Computed values

compound & space group & functional & formation energy from the elements [eV/atom] \\
\hline
Ba$_{3}$Zn$_{9}$Ga$_{2}$ intermetallic & Immm, orthorhombic & r2SCAN meta-GGA & -0.20 \\
La$_{7}$TcBr$_{12}$ (lanthanum technetium bromide) & R$\bar{3}$, rhombohedral & r2SCAN+rVV10 & -1.87 \\
SrNbTeO6 & P-31c & r2SCAN meta-GGA & -2.27 \\
HfTi2NiIr2Al3 & Amm2 & r2SCAN meta-GGA & -0.86 \\
ZnICl & Cmmm, orthorhombic & r2SCAN+rVV10 & -1.03 \\
Pd$_{7}$AuGe$_{2}$ (palladium gold germanide) & I4/mmm, tetragonal & r2SCAN meta-GGA & -0.35 \\
SrVSi2O6 & C2/c & r2SCAN+U & -3.06 \\
NiK$_{3}$BrF$_{6}$ & P4/mbm, tetragonal & r2SCAN+U & -2.28 \\